| formula | space group | method | average linear CTE at room temperature from full quasi-harmonic PBEsol calculations [10⁻⁶/K] | degree of cancellation of the positive part of the thermal expansion by negative-γ phonon modes at room temperature with the PBEsol functional [%] |
|---|---|---|---|---|
| Mo₃NiPt₂ | Pmma, no. 51 | GGA-PBEsol | 7.3 | 0.00 |